First-principles data

| formula | functional | Co-H distance in the transition state (breaking bond) [Å] | magnitude of the transition state's imaginary frequency (rigid slab) [cm-1] | net Bader charge on the adsorbate in the transition state [e] | zero-point correction to the forward barrier [eV] |
|---|---|---|---|---|---|
| H atom transfer from adsorbed CoH(PF3) to the Si-terminated CoSi2(111) surface, leaving Co(PF3)* | rev-vdW-DF2 | 2.18 | 595 | -0.39 | -0.04 |